DFT results

H₂O₂ + GeH₂F(GeH₃) reaction yielding H₂O + GeH₂F(OGeH₃) in water, non-ionized species at 1 mol·L⁻¹ in pure water, solvent not modeled explicitly / ωB97M-V/C-PCM//B3LYP-D4 (remark: checked against only a few measurements) / free-energy change ΔG from reactants to products at 25 °C: -363.5 kJ/mol
the aqueous reaction SiF3(NHSiH3) + NH2OH → SiF3(ONH2) + SiH3(NH2), undissociated molecules at 1 mol/L in pure water, no explicit solvent / ωB97M-V/C-PCM//B3LYP-D4 (remark: checked against only a few measurements) / free-energy change ΔG from reactants to products at 25 °C: -15.4 kJ/mol
H₂O + In(OH)₂(NH₂)(H₂O) reaction yielding NH₃ + In(OH)₃(H₂O) in water, non-ionized species at 1 mol·L⁻¹ in pure water, solvent not modeled explicitly / DLPNO-CCSD(T)/CBS//B3LYP-D4 plus ωB97M-V/SMD solvation (remark: checked against only a few measurements) / free-energy change ΔG from reactants to products at 25 °C: 34.4 kJ/mol
H₂O + SiCl₃(OH) reaction yielding HCl + SiCl₂(OH)₂ in water, non-ionized species at 1 mol·L⁻¹ in pure water, solvent not modeled explicitly / r2SCAN-D4/SMD//B3LYP-D4 (remark: checked against only a few measurements) / free-energy change ΔG from reactants to products at 25 °C: -24.6 kJ/mol